With r2SCAN+rVV10, we obtain for LaCuP in P-6m2 a total magnetic moment per atom of 0.21 Bohr magnetons per atom.
With r2SCAN, we obtain for orthorhombic LaYAu2 in #38 a total magnetic moment per atom of 0.00 Bohr magnetons per atom.
With r2SCAN, we obtain for orthorhombic Ba2Ag2Pb in #71 a total magnetic moment per atom of 0.00 Bohr magnetons per atom.
With r2SCAN+rVV10, we obtain for Li2SrSiTe4 in I-42m a total magnetic moment per atom of 0.00 Bohr magnetons per atom.
Calculations on AgGaTe2 in P-4m2 with HSE06 yield a total magnetic moment per atom of 0.00 Bohr magnetons per atom.
Calculations on K3PtGe4 in Pmmn with r2SCAN yield a total magnetic moment per atom of 0.00 Bohr magnetons per atom.
Calculations on Na2SiP2 in Ibam with r2SCAN yield a total magnetic moment per atom of 0.00 Bohr magnetons per atom.
Calculations on Li2Mg2HgCd5 in P4/mmm with r2SCAN yield a total magnetic moment per atom of 0.00 Bohr magnetons per atom.
Calculations on monoclinic LaTh2B2C3 in #10 with r2SCAN+rVV10 yield a total magnetic moment per atom of 0.00 Bohr magnetons per atom.
Calculations on monoclinic BaTe2O5 in #14 with r2SCAN yield a total magnetic moment per atom of 0.00 Bohr magnetons per atom.
Calculations on orthorhombic Y2Ni2In in #65 with r2SCAN+rVV10 yield a total magnetic moment per atom of 0.00 Bohr magnetons per atom.
With r2SCAN, we obtain for hexagonal Ti5CuSb3 in #193 a total magnetic moment per atom of 0.00 Bohr magnetons per atom.
Calculations on KLaPdO3 in C2/m with r2SCAN+rVV10 yield a total magnetic moment per atom of 0.00 Bohr magnetons per atom.
With r2SCAN+rVV10, we obtain for RuSbP in Pmn21 a total magnetic moment per atom of 0.00 Bohr magnetons per atom.
Calculations on monoclinic Ti3Ni4P4 in #6 with r2SCAN yield a total magnetic moment per atom of 0.00 Bohr magnetons per atom.
With r2SCAN+rVV10, we obtain for orthorhombic Rb2SiAs2 in #72 a total magnetic moment per atom of 0.00 Bohr magnetons per atom.
Calculations on orthorhombic DyCrB4 in #55 with r2SCAN (remark: 4f moments left out) yield a total magnetic moment per atom of 0.00 Bohr magnetons per atom.
Calculations on orthorhombic CsCu2Cl3 in #63 with r2SCAN yield a total magnetic moment per atom of 0.00 Bohr magnetons per atom.
Calculations on orthorhombic Cs2Pb2Si4O11 in #42 with r2SCAN yield a total magnetic moment per atom of 0.00 Bohr magnetons per atom.
With PBEsol, we obtain for cubic La2RuCu in #225 a total magnetic moment per atom of 0.00 Bohr magnetons per atom.
Calculations on CsPd3Bi3 in P63/m with r2SCAN+rVV10 yield a total magnetic moment per atom of 0.00 Bohr magnetons per atom.
Calculations on hexagonal NaTcP2 in #194 with r2SCAN yield a total magnetic moment per atom of 0.00 Bohr magnetons per atom.
With r2SCAN, we obtain for monoclinic LiTi2O3(OH)3 in #8 a total magnetic moment per atom of 0.00 Bohr magnetons per atom.
Calculations on monoclinic Cs2B2S3O13 in #14 with r2SCAN+rVV10 yield a total magnetic moment per atom of 0.00 Bohr magnetons per atom.